crystal, symmetry, method, result
CrCoNiRh, "Pmmm, no. 47", r2SCAN, C11 261 GPa; C12 117 GPa; C13 127 GPa; C22 299 GPa; C23 155 GPa; C33 305 GPa
Li2AgAl2, "R-3m, no. 166", r2SCAN, interband part of Im ε(ω) at a photon energy of 3 eV 17; interband part of Im ε(ω) at a photon energy of 5 eV 3.5
CsCuVCl6, "C2, no. 5", HSE06, largest magnitude of the magnetisation integrated over one V-centred atomic sphere 1.73 μB; largest magnitude of the magnetisation integrated over one Cu-centred atomic sphere 0.66 μB
Sr3TiGe2O9, P-3m1, r2SCAN, magnitude of e²qQ/h at the Ge site 0.989 MHz; frequency of the uppermost Ge NQR line 0.165 MHz